First-principles data

r²SCAN run on CuPa2O6 [#14] finished: mean voltage with Li down to 0.05 V = 0.64 V, capacity for Li down to 0.05 V = 517 mAh/g, change of volume with Li down to 0.05 V = 83 %
r2SCAN+rVV10 run on YScS3 [#62] finished: mean voltage with Li down to 0.05 V = 0.51 V, capacity for Li down to 0.05 V = 466 mAh/g, change of volume with Li down to 0.05 V = 49 %